DFT results

- amorphous InGaZnO4 quenched at 270 K/ps, O atom (neighbours Ga at 1.87 Å (which has 4 O), Zn at 1.95 Å (4 O), Zn at 1.95 Å (3 O), Zn at 2.22 Å (5 O); 3.2 Å from the defect) at an O vacancy (charge +1; the missing O was bonded to 1 In and 2 Zn; nearest metals Zn at 1.9 Å, Zn at 2.0 Å, In at 2.7 Å, Ga at 3.6 Å and Zn at 3.6 Å): HSE06 on r2SCAN geometries (remark: not checked against measurements; a learned potential made the glass; this form is never the stable one in HSE06) isotropic ¹⁷O hyperfine coupling -34.6 MHz, principal ¹⁷O hyperfine value (smallest in size) -29.9 MHz, principal ¹⁷O hyperfine value (middle in size) -30.1 MHz, principal ¹⁷O hyperfine value (largest in size) -43.7 MHz
- amorphous ternary oxide containing indium and gallium in a mole ratio of 1 to 5, O atom (neighbours Ga at 1.86 Å (which has 4 O), Ga at 1.89 Å (5 O), Ga at 1.89 Å (4 O); H at 2.23 Å; 2.23 Å from the defect) at interstitial H (charge 0; as H on metal; nearest metals Ga at 2.1 Å, Ga at 2.1 Å, Ga at 2.6 Å, Ga at 3.0 Å and Ga at 3.1 Å): DFT (r2SCAN) (remark: a learned potential made the glass; this form is never the stable one in HSE06) isotropic ¹⁷O hyperfine coupling -32.6 MHz, principal ¹⁷O hyperfine value (smallest in size) -18.8 MHz, principal ¹⁷O hyperfine value (middle in size) -19.2 MHz, principal ¹⁷O hyperfine value (largest in size) -59.8 MHz